Simulation summary

melt-quenched amorphous As–Se (37 at.% As and 63 at.% Se)
functional: r²SCAN+rVV10
remark: a learned potential made the glass; this method failed its lab check; its conductivities tend to be low
Allen-Feldman thermal conductivity (100 K): 0.132 W/(m K)
Allen-Feldman thermal conductivity (150 K): 0.141 W/(m K)
Allen-Feldman thermal conductivity (200 K): 0.145 W/(m K)
Allen-Feldman thermal conductivity (250 K): 0.147 W/(m K)
Allen-Feldman thermal conductivity (400 K): 0.150 W/(m K)
Allen-Feldman thermal conductivity (500 K): 0.150 W/(m K)